According to HSE06 on r2SCAN geometries, Ge-substituted cubic BN (F-43m) ([Ge] = 1.3×10²¹ cm⁻³, 1.56% of B sites) (neutral dopants in a periodic supercell, undoped r2SCAN lattice parameters, without SOC) (remark: not checked against measurements) has an ε_F − ε_c for the undoped host with a jellium background at matched electron concentration of 0.505 eV.
According to HSE06 on r2SCAN geometries, MgZnO₂:Cl (space group Pmc2₁) with Cl substituting 3.12% of O, [Cl_O] = 1.3×10²¹ cm⁻³ (ordered alloy, periodic array of neutral dopants, site beside 2 Mg and 2 Zn, at the undoped r2SCAN lattice, site symmetry m, no spin-orbit coupling) (remark: not checked against measurements; another form is close in energy, and other methods may prefer it) has an E_F − E_C (rigid-band approximation, undoped host at the same electron concentration) of 1.103 eV and a density of states at the Fermi energy for a rigid-band model of the pristine host with equal electron density of 2.2e+21 per eV per cm³.
According to HSE06 on r2SCAN geometries, Sn-doped InAlP₂ (P-4m2, 1.4×10²¹ cm⁻³, 12.5% of In sites substituted) (ordered alloy, periodically repeated neutral dopants, lattice constants fixed at the undoped r2SCAN values, no SOC) (remark: not checked against measurements; the sampled k-points may miss some valleys) has an ε_F − ε_c for the undoped host with a jellium background at matched electron concentration of 0.437 eV.
At the TASK on r2SCAN geometries level, I-doped wurtzite CdS (P6₃mc) with I on 1.39% of the S sites (2.8×10²⁰ cm⁻³) (periodic dopant array, charge state q = 0, cell fixed to the undoped r2SCAN+rVV10 lattice, no SOC) (remark: not checked against measurements) shows an ε_F − ε_c of 0.570 eV.
According to r²SCAN, Zn2SnO4 (P4122) with Ga on 3.12% of the Zn sites (7.7×10²⁰ cm⁻³) (periodic array of neutral dopants, site beside 6 O, at the undoped r2SCAN lattice, site symmetry 2, no spin-orbit coupling) (remark: not checked against measurements; another form is close in energy, and other methods may prefer it) has an E_F − E_C (rigid-band approximation, undoped host at the same electron concentration) of 0.966 eV and a density of states at the Fermi energy for a rigid-band model of the pristine host with equal electron density of 1.5e+21 per eV per cm³.
At the LAK on r2SCAN geometries level, ZnSe (space group F-43m) doped with 6.9×10²⁰ cm⁻³ Al occupying 3.12% of the Zn sublattice (neutral dopants in a periodic supercell, undoped r2SCAN lattice parameters, without SOC) (remark: not checked against measurements; the sampled k-points may miss some valleys) shows an ε_F − ε_c for the undoped host with a jellium background at matched electron concentration of 1.074 eV.
According to TASK on r2SCAN geometries, Se-doped GaAlAs₂ (P-4m2, 1.4×10²¹ cm⁻³, 6.25% of As sites substituted) (ordered alloy, periodically repeated neutral dopants, lattice constants fixed at the undoped r2SCAN values, no SOC) (remark: not checked against measurements; the sampled k-points may miss some valleys) has an ε_F − ε_c of 0.568 eV.
At the LAK on r2SCAN geometries level, MgZnO₂:Cl (space group Pmc2₁) with Cl substituting 6.25% of O, [Cl_O] = 2.6×10²¹ cm⁻³ (ordered alloy, periodic array of neutral dopants, site beside 2 Mg and 2 Zn, at the undoped r2SCAN lattice, site symmetry m, no spin-orbit coupling) (remark: not checked against measurements; another form is close in energy, and other methods may prefer it) shows an ε_F − ε_c of 1.522 eV.
According to r²SCAN, wurtzite CdSe (P6₃mc) containing 1.1×10²¹ cm⁻³ of In on the Cd site (6.25% substitution) (periodic dopant array, charge state q = 0, cell fixed to the undoped r2SCAN+rVV10 lattice, no SOC) (remark: not checked against measurements; the Fermi level is uncertain) has an ε_F − ε_c of 1.380 eV.
According to TASK on r2SCAN geometries, F-substituted cubic SrTiO₃ (Pm-3m) ([F] = 1.0×10²¹ cm⁻³, 2.08% of O sites) (neutral dopants in a periodic supercell, undoped r2SCAN lattice parameters, without SOC) (remark: not checked against measurements; forms that distort the whole host were lower) has an ε_F − ε_c of 0.136 eV.
At the LAK on r2SCAN geometries level, Sb_Ge-doped rutile-type GeO₂ (P42/mnm) at 2.08% Ge-site occupancy (7.5×10^20 cm^-3) (neutral dopants in a periodic supercell, undoped r2SCAN lattice parameters, without SOC) (remark: not checked against measurements) shows an ε_F − ε_c for the undoped host with a jellium background at matched electron concentration of 0.874 eV.
According to TASK on r2SCAN geometries, S-doped GaAlAs₂ (P-4m2, 1.4×10²¹ cm⁻³, 6.25% of As sites substituted) (ordered alloy, periodically repeated neutral dopants, lattice constants fixed at the undoped r2SCAN values, no SOC) (remark: not checked against measurements) has an E_F − E_C (rigid-band approximation, undoped host at the same electron concentration) of 0.586 eV and a density of states at the Fermi energy for a rigid-band model of the pristine host with equal electron density of 6.9e+21 per eV per cm³.
According to LAK on r2SCAN geometries, arsenic-doped SnO₂ (P42/mnm) with [As_Sn] = 5.7×10²⁰ cm⁻³ (2.08% of that sublattice) (neutral dopants in a periodic supercell, undoped r2SCAN lattice parameters, without SOC) (remark: not checked against measurements) has an ε_F − ε_c of 0.810 eV.
According to TASK on r2SCAN geometries, InGaZnO4 (R3m) with La on 6.25% of the Zn sites (7.7×10²⁰ cm⁻³) (crystal with Ga and Zn in separate layers, periodic array of neutral dopants, at the undoped r2SCAN lattice, no spin-orbit coupling) (remark: not checked against measurements) has an E_F − E_C (rigid-band approximation, undoped host at the same electron concentration) of 0.918 eV and a density of states at the Fermi energy for a rigid-band model of the pristine host with equal electron density of 1.5e+21 per eV per cm³.
At the LAK on r2SCAN geometries level, wurtzite CdSe (P6₃mc) containing 1.1×10²¹ cm⁻³ of Cl on the Se site (6.25% substitution) (periodic dopant array, charge state q = 0, cell fixed to the undoped r2SCAN+rVV10 lattice, no SOC) (remark: not checked against measurements) shows an E_F − E_C (rigid-band approximation, undoped host at the same electron concentration) of 1.420 eV and a density of states at the Fermi energy for a rigid-band model of the pristine host with equal electron density of 2.1e+21 per eV per cm³.
According to LAK on r2SCAN geometries, crystalline BAs (F-43m) containing 3.12 S_As impurities per hundred As sites (1.1×10²¹ cm⁻³) (neutral dopants in a periodic supercell, undoped r2SCAN lattice parameters, without SOC) (remark: not checked against measurements) has an ε_F − ε_c for the undoped host with a jellium background at matched electron concentration of 0.292 eV.
According to LAK on r2SCAN geometries, Cl-doped wurtzite CdS (P6₃mc) with Cl on 1.39% of the S sites (2.8×10²⁰ cm⁻³) (periodic dopant array, charge state q = 0, cell fixed to the undoped r2SCAN+rVV10 lattice, no SOC) (remark: not checked against measurements) has an E_F − E_C (rigid-band approximation, undoped host at the same electron concentration) of 0.625 eV and a density of states at the Fermi energy for a rigid-band model of the pristine host with equal electron density of 8.5e+20 per eV per cm³.
According to r²SCAN, InSb (space group F-43m) doped with 9.0×10²⁰ cm⁻³ Ge occupying 6.25% of the In sublattice (periodic dopant array, charge state q = 0, cell fixed to the undoped r2SCAN+rVV10 lattice, no SOC) (remark: not checked against measurements; the sampled k-points may miss some valleys) has an ε_F − ε_c for the undoped host with a jellium background at matched electron concentration of 1.076 eV.